DFT results

When the reaction MoOBr* → MoBr* + O* on Mo(111) is calculated with harmonic transition-state theory on optB88-vdW//rev-vdW-DF2 (remark: the same calculation in rev-vdW-DF2 missed its lab check on barriers), the lg(k_fwd/s⁻¹) at 200 °C is 5.2, the lg(k_fwd/s⁻¹) at 300 °C is 6.5, the lg(k_fwd/s⁻¹) at 400 °C is 7.5 and the log10 of the site-normalized backward rate constant in s⁻¹ at unit coverages, 300 °C is 7.4. We ran harmonic transition-state theory on r2SCAN+rVV10//rev-vdW-DF2 on the reaction tmm* → CH2C(CH)CH2* + H* on Ru(10-15) (tmm: trimethylenemethane) (remark: the same calculation in rev-vdW-DF2 missed its lab check on barriers) and found that its lg(k_fwd/s⁻¹) at 200 °C is 8.4, its lg(k_fwd/s⁻¹) at 300 °C is 9.3, its lg(k_fwd/s⁻¹) at 400 °C is 9.9 and its log10 of the site-normalized backward rate constant in s⁻¹ at unit coverages, 300 °C is 3.7.